First-principles data

## surface reaction CH<sub>3</sub>NHCCH<sub>2</sub>_ads → CH<sub>2</sub>CNHCH<sub>2</sub>_ads + H_ads on single-crystal Co(0001)
rev-vdW-DF2 results
remark: not checked against measurements
reaction energy (each species adsorbed separately): 0.01 eV

## rocksalt MgO with 8 Mg replaced by Be in a supercell of 16 formula units, SQS, no configurational averaging, zero stress, space group: P1, pseudocubic axes: a ≤ b ≤ c
LDA results
remark: the same calculation in PBEsol on the r2SCAN+rVV10 structure missed its lab check; the rock-salt cell is probably only metastable
optical permittivity along a: 3.15
optical permittivity along b: 3.10
optical permittivity along c: 3.12

## NH<sub>2</sub>/NH-terminated amorphous Si<sub>3</sub>N<sub>4</sub> (4.3 NH<sub>2</sub>/nm², 4.3 NH/nm²), reaction [C2H3O2]* + Mo(PhEt)2 → [C2H3O2]Mo(PhEt)* + PhEt (Mo(PhEt)2 = bis(ethylbenzene)molybdenum) at a full inhibitor layer of acetic acid (bound by AcOH + NH2* → C2H3O2* + NH3; 4.3 per nm²), less one molecule per cell,, lateral cell area 1.16 nm², under 10 Pa of gas
transition-state theory on HSE06-D3(BJ)//r2SCAN+rVV10 results
remark: not checked against measurements; from a constrained structure, not a true saddle; its edge-sharing tetrahedra may be unusually reactive; one patch of a glass that a learned potential made; the constraint may raise the top; the slab has a lower form; with estimated vibrations
Arrhenius activation energy of the reaction from the adsorbed state (250 °C): 2.12 eV
log10 of the rate constant of the reaction from the adsorbed state in s⁻¹ (250 °C): -8.8
log10 of the reaction probability per collision (250 °C): -17.7

## amorphous SiO2, one H2O molecule, at one cell's lowest site, centred 2.82 Å from the nearest atom of the undisturbed glass, closest contact H to O 2.39 Å, at rest
r2SCAN+rVV10 results
remark: a learned potential made the glass
harmonic wavenumber of the guest with the glass held still (highest mode): 3860 cm-1
harmonic wavenumber of the guest with the glass held still (2nd highest mode): 3750 cm-1
harmonic wavenumber of the guest with the glass held still (3rd highest mode): 1600 cm-1
harmonic wavenumber of the guest with the glass held still (4th highest mode): 330 cm-1
harmonic wavenumber of the guest with the glass held still (5th highest mode): 250 cm-1
harmonic wavenumber of the guest with the glass held still (6th highest mode): 230 cm-1